Zr2V3Pt [P63/mmc], (10-10) surface, 8.8 Å film; PBEsol; surface energy σ 2.55 J m-2
Cr12Sn3Si [Fm-3]; PBEsol; longitudinal sound velocity vl (polycrystalline) 6.630 km s⁻¹; aggregate shear-wave velocity VS 3.623 km s⁻¹; Debye characteristic temperature from elastic data 514.6 K
ZrMo2B4 [C2/m], W substituting for Mo, 1 in 10; PET-OMat-S (machine-learned potential); ΔE_sub 0.18 eV
Sc2SbTe [R-3m]; PET-MAD-S 1.6 (machine-learned potential); elastic constant C44 45.20 GPa; Voigt-Reuss-Hill Poisson ratio ν_VRH 0.263; longitudinal sound velocity vl (polycrystalline) 4.421 km s⁻¹; aggregate shear-wave velocity VS 2.506 km s⁻¹; Debye characteristic temperature from elastic data 281.3 K
La₂Rh₄GaSn₃ [C222], As_Sn (4-fold site), 1 in every 9 substituted; PBEsol; ΔE_sub -0.87 eV
YbIn₃, (111) film, approximately 8 Å thick, with Pb on the outermost In sites; PBEsol (remark: doubtful); workfunction 3.78 eV
Ni₃B [I4̄], (100) surface, 8.3-Å-thick slab; r²SCAN+rVV10; surface energy σ 2.83 J m-2
WTe2 [P-6m2], sheet, 2 layers; r²SCAN; me* 0.30 m₀
MoPt₂Si₃ [Pmc2₁], Mn_Pt (5-fold site), 25% Mn-doped; PBEsol; DOS near EF (about ±0.4 eV) 0.344 states/eV per atom; spin polarization ratio near the Fermi energy -36.19 %; total spin magnetic moment of the cell 2.342 μB; maximum local spin moment 2.193 μB
Nb₃Te₄ [P6₃/m], S_Te (6-fold site), 1 in every 16 substituted; r²SCAN+D3(BJ); DOS near EF (about ±0.4 eV) 0.388 states/eV per atom
MgNi₂Ga [P4/mmm]; PBEsol+DMFT; calculated bandgap energy 0.00 eV
Y₈As₄P₃S [R3̄m]; HSE06; DOS near EF (about ±0.4 eV) 0.144 states/eV per atom
TaSn [P2₁3], (001) surface, 10.8-Å-thick slab; HSE03; workfunction 4.07 eV
Pb₅Se₄Te [Immm], (100) surface, 8.7-Å-thick slab; HSE06; ionization energy 4.76 eV
NdPdGe₂ [Cmcm]; MS0; DOS near EF (about ±0.4 eV) 0.700 states/eV per atom; spin polarization ratio near the Fermi energy 44.73 %; maximum local spin moment 2.680 μB
Y₅Ir₄Ni [P4/mmm], (110) surface, 4.7-Å-thick slab; HSE06; workfunction 3.21 eV